DFT results

Crystal & Symmetry & Method & Result \\
\hline
VMo2 intermetallic & Cmcm & DFT (r2SCAN) & nearest neighbours (Mo–Mo) 2.66 Å; nearest neighbours (V–Mo) 2.67 Å \\
C11H4F3NS & P-1 & r²SCAN+rVV10 & nearest neighbours (C–H) 1.08 Å; nearest neighbours (C–N) 1.31 Å; nearest neighbours (C–F) 1.33 Å; nearest neighbours (C–C) 1.38 Å; nearest neighbours (C–S) 1.73 Å \\
Ce2In5Cl12 (cerium indium chloride) & C2/m & r²SCAN+U & nearest neighbours (In–Cl) 2.72 Å; nearest neighbours (Ce–Cl) 2.82 Å \\
LiNp2I8 (lithium neptunium iodide) & P-1 & r²SCAN+rVV10 & nearest neighbours (Li–I) 2.82 Å; nearest neighbours (Np–I) 2.94 Å \\
Y2PdCu3 intermetallic & Fmmm & DFT (r2SCAN) & nearest neighbours (Cu–Cu) 2.39 Å; nearest neighbours (Pd–Cu) 2.51 Å; nearest neighbours (Y–Cu) 2.98 Å \\
FeSnOS & P4/nmm & DFT (r2SCAN) & nearest neighbours (Fe–O) 2.02 Å; nearest neighbours (Sn–S) 2.69 Å \\
Rb8As2Te & Immm & r²SCAN+rVV10 & nearest neighbours (Rb–As) 3.52 Å; nearest neighbours (Rb–Rb) 3.59 Å; nearest neighbours (Rb–Te) 3.67 Å \\
C4H21NO6 & P2_1/m & r²SCAN+rVV10 & nearest neighbours (H–O) 0.98 Å; nearest neighbours (H–N) 1.02 Å; nearest neighbours (C–H) 1.09 Å \\
Mg14AlSn intermetallic & Amm2 & DFT (r2SCAN) & nearest neighbours (Mg–Al) 3.09 Å; nearest neighbours (Mg–Mg) 3.10 Å; nearest neighbours (Mg–Sn) 3.11 Å \\
RaTiGe3O9 & P-6c2 & DFT (r2SCAN) & nearest neighbours (Ge–O) 1.73 Å; nearest neighbours (Ti–O) 1.95 Å; nearest neighbours (Ra–O) 2.86 Å \\
Tl3Bi2MnTe6 (thallium bismuth manganese telluride) & C2/m & r²SCAN+rVV10 & nearest neighbours (Mn–Te) 2.89 Å; nearest neighbours (Bi–Te) 3.12 Å; nearest neighbours (Tl–Te) 3.29 Å \\
LiPaSeS2 & P2_1/m & DFT (r2SCAN) & nearest neighbours (Li–S) 2.39 Å; nearest neighbours (Li–Se) 2.60 Å; nearest neighbours (Pa–S) 2.68 Å \\